{"formula": "V2AsSe", "sg": "P21/m", "xc": "GGA-PBEsol", "compression modulus [GPa]": 145}
{"formula": "CaNiN", "sg": "P42/mmc", "xc": "r²SCAN", "D_calc [g/cm3]": 4.28, "cohesive energy [eV/atom]": 4.60}
{"formula": "(113) InBiSrBaSeS₄ surface", "sg": "Cmc2₁", "xc": "r2SCAN+rVV10", "surface energy [J/m²]": 0.63}
{"formula": "BeZnGe₂N₄", "sg": "I4̄", "xc": "r²SCAN", "hydrogenic donor binding energy [meV]": 40.3, "effective Bohr radius of a hydrogenic donor [Å]": 18.1, "static permittivity εs in the screened Coulomb potential of a point charge": 9.8}
{"formula": "Ga₆Zn₄O₁₂S", "sg": "I4̄3m", "xc": "r²SCAN", "compression modulus [GPa]": 111}
{"formula": "SrCa₄O₆", "sg": "I4/mmm", "xc": "r²SCAN", "cell volume per atom [A^3/atom]": 14.0}
{"formula": "ordered Ga₀.₅Al₁.₅O₃", "sg": "Ia3̄", "xc": "TASK", "calculated energy difference ΔEg between the smallest direct and fundamental band gaps in TASK [eV]": 0.16}
{"formula": "Ni₇Th", "sg": "P3̄m1", "xc": "r²SCAN", "total magnetic moment per atom [μB per atom]": 0.32}
{"formula": "GaCuSiTe₄", "sg": "I4̄", "xc": "DD-r2SCANH with spin-orbit coupling", "calculated bandgap energy [eV]": 1.36}
{"formula": "(213̄) CuBi₃O₅ surface", "sg": "P2₁/m", "xc": "r2SCAN+U+rVV10", "remark": "perhaps lowered by a distortion", "surface energy [J/m²]": 0.38}
{"formula": "(010) Cs₂GeCl₄ surface", "sg": "P2₁2₁2", "xc": "r2SCAN+rVV10", "surface energy [J/m²]": 0.16}
{"formula": "Ti₇Ge₁₆WO₄₈", "sg": "P1", "xc": "HSE", "remark": "the magnetic order is undecided", "total magnetic moment per atom [μB per atom]": 0.03}